- tetragonal BaCoRhP2 [I-4m2, No. 119]: r2SCAN meta-GGA total magnetic moment per atom 0.00 μB per atom
- trigonal BaRuPoO6 [P312, No. 149]: r2SCAN meta-GGA total magnetic moment per atom 0.00 μB per atom
- triclinic Ba2Pt7O18 [P-1, No. 2]: r2SCAN meta-GGA total magnetic moment per atom 0.00 μB per atom
- tetragonal MnAlSi [P4/nmm, No. 129]: r2SCAN meta-GGA total magnetic moment per atom 0.71 μB per atom
- Ti3Ge [Pmmn]: r2SCAN meta-GGA total magnetic moment per atom 0.00 μB per atom
- monoclinic Tl2CePuS4 [P2/m, No. 10]: r2SCAN+rVV10 total magnetic moment per atom 0.00 μB per atom
- La3CuCo2O9 [P-3c1]: r2SCAN+U total magnetic moment per atom 0.00 μB per atom
- monoclinic BaCoTe2O8 [C2/m, No. 12]: r2SCAN+U total magnetic moment per atom 0.00 μB per atom
- tetragonal NiPdAu [P4/nmm, No. 129]: r2SCAN meta-GGA total magnetic moment per atom 0.33 μB per atom
- orthorhombic tetracalcium aluminoferrite (Ca2FeAlO5) [Ima2, No. 46]: r2SCAN+U total magnetic moment per atom 0.00 μB per atom
- tetragonal Rb2CuCl2F2 [I4/mmm, No. 139]: r2SCAN+U total magnetic moment per atom 0.00 μB per atom
- trigonal NiTc2O8 [P-3m1, No. 164]: r2SCAN+U+rVV10 total magnetic moment per atom 0.18 μB per atom